DFT results

DFT-r2SCAN gives Sr2(SO3)(SO4) [Cm] a calculated least direct gap of 5.68 eV.
DFT-HSE06 predicts that Bi2 Br1 Lu1 O4 [P4/mmm] has a calculated least direct gap of 2.83 eV, a calculated band gap with spin-orbit coupling of 2.15 eV and a calculated least direct gap with spin-orbit coupling of 2.61 eV.
r²SCAN+rVV10 predicts that Ag2 Cl6 Mg1 Pb1 [R3] has a calculated least direct gap of 3.51 eV and a calculated band gap with spin-orbit coupling of 2.94 eV.
DFT-HSE06 gives Ca1 Cu1 Se3 Tb1 [Cmcm] (remark: 4f levels left out) a calculated least direct gap of 2.07 eV.
DFT-HSE06 gives Br8 Fe2 Na1 Rb1 [C2/m] a calculated least direct gap of 3.05 eV.
DFT-HSE06 gives Al1 Cl4 Hg1 Na1 [P2_1/m] a calculated least direct gap of 4.08 eV, a calculated band gap with spin-orbit coupling of 4.04 eV and a calculated least direct gap with spin-orbit coupling of 4.05 eV.
DFT-HSE06 predicts that KAuZrTe3 [P21/m] has a calculated least direct gap of 0.53 eV, a calculated band gap with spin-orbit coupling of 0.29 eV and a calculated least direct gap with spin-orbit coupling of 0.44 eV.
DFT-HSE06 predicts that cubic MgZrF6 has a calculated least direct gap of 9.15 eV and a calculated band gap with spin-orbit coupling of 9.11 eV.
DFT-r2SCAN gives K2NaBrF2 [P4/mmm] a calculated least direct gap of 5.50 eV.
DFT-HSE06 predicts that Ba2 Mn1 O6 Ta1 [I4/mmm] has a calculated least direct gap of 2.90 eV and a calculated band gap with spin-orbit coupling of 2.55 eV.
DFT-HSE06 predicts that Co1 H6 Na3 [Pnma] has a calculated least direct gap of 4.47 eV and a calculated band gap with spin-orbit coupling of 4.42 eV.
DFT-HSE06 predicts that C8H6N2S6 [P2_1/c] has a calculated least direct gap of 1.31 eV and a calculated band gap with spin-orbit coupling of 1.05 eV.